Calculated properties

| Compound | Symmetry | Functional | Result |
|---|---|---|---|
| In₄ZnAu | P4/mmm | r2SCAN | imaginary part of the dielectric constant due to interband transitions at 0.5 eV 95; imaginary part of the dielectric constant due to interband transitions at 0.75 eV 50; imaginary part of the dielectric constant due to interband transitions at 1 eV 32; imaginary part of the dielectric constant due to interband transitions at 1.25 eV 34; imaginary part of the dielectric constant due to interband transitions at 1.5 eV 52; imaginary part of the dielectric constant due to interband transitions at 2 eV 26 |
| SnZn₅Mg₆ | Immm | r2SCAN | wavelength of the reflectance dip 660 nm; reflectance R(λ_dip) 72 % |
| MnTl₄Cl₆ | P4/mnc | r²SCAN+U+rVV10 | average Bader volume of Tl 29.1 Å³; average Bader volume of Mn 11.3 Å³; average Bader volume of Cl 29.5 Å³ |
| La3IrPt | C2/m | r2SCAN | ρλ figure of merit along the worst transport axis 30.6 ×10⁻¹⁶ Ω m² |
| BaB₂Se₆ | Cmce | r2SCAN | elastic stiffness C11 52.1 GPa; elastic stiffness C12 37.7 GPa; elastic stiffness C13 7.3 GPa; elastic stiffness C22 66.2 GPa; elastic stiffness C23 9.1 GPa; elastic stiffness C33 30.2 GPa |
| tetragonal MoNd₂O₆ | I4₁/acd | r2SCAN | bulk/shear modulus ratio 2.21; P-wave velocity V_P 5.41 km/s; shear-wave speed c_s 2.88 km/s; average sound velocity 3.21 km/s; Debye temperature θ_D 394 K; κ_L,min 1.1 W/(m K) |
| V₂PaK₂O₇ | C2/m | r²SCAN+U | on-site magnetic moment m_Pa 0.11 μ_B; on-site magnetic moment m_V 1.06 μ_B |
| Ga₂RuHf₂ | P4/mbm | r2SCAN | DOS at the Fermi level 0.34 per eV per atom |
| In₄Au₅Mg | P1 | r2SCAN | cell volume per atom 21.2 Å^3/atom |
| CrMnRbSe₃ | P2₁/m | r²SCAN+rVV10 | hole effective mass along b 0.28 m₀; c-axis hole mass m_h,c 28 m₀ |
| Bi₄SnIn₁₅ | P4/mmm | r²SCAN+rVV10 | real permittivity ε′ at 633 nm -29; Im(ε) at 633 nm 23 |
| PtIrMgSc | P4mm | r2SCAN | ħω_p (intraband, unscreened) 3.45 eV; smallest principal value of unscreened ħω_p 3.16 eV; position of the lowest plasmon resonance 12.36 eV; Q_LSP (−ε′/ε″) at 633 nm 0.73; solar absorptance of an opaque sample 33 %; visible light transmittance of a 10 nm film 31 % |
| PdRh₆Cr | P4/mmm | r2SCAN | on-site magnetic moment m_Cr 2.58 μ_B; on-site magnetic moment m_Pd -0.25 μ_B |
| C₁₅H₇BBr₄F₂N₂ | C2/c | r²SCAN+rVV10 | effective mass of electrons 5.20 m₀ |
| C₆H₆N₂O₈U | Pc | r²SCAN+rVV10 | bulk/shear modulus ratio 1.81; P-wave velocity V_P 3.62 km/s; shear-wave speed c_s 2.04 km/s; average sound velocity 2.27 km/s; Debye temperature θ_D 311 K; κ_L,min 0.91 W/(m K) |
| V₂GaO₆ | Cm | r²SCAN+U | per-atom electron population of the occupied Ga(4s) states 0.5; occupied Ga 4s band center relative to the valence band maximum -7.69 eV; per-atom electron population of the occupied Ga(4p) states 0.7; occupied Ga 4p band center relative to the valence band maximum -5.68 eV; per-atom electron population of the occupied V(3d) states 2.9; occupied V 3d band center relative to the valence band maximum -4.82 eV |